Q: What does HSE06+D3 give for LiO2Cl (space group Cmcm) (at 1 GPa)?
A: The calculated energy band gap is 4.63 eV.

Q: What does DFT-PBEsol give for GaAl2BN4 (space group I-42m) (remark: doubtful: two programs disagree under PBEsol)?
A: The lattice thermal conductivity κ_L along c at 300 K is 67.11 W/mK.

Task: estimate the DFT (r2SCAN) result for Al5As2Sb3 (space group R-3m) ((11-20) in-plane biaxial strain of -1%).
Answer: calculated energy band gap 0.00 eV

Task: estimate the DFT (r2SCAN) result for half-Heusler ScPdSb.
Answer: volume 21.3 Å³/atom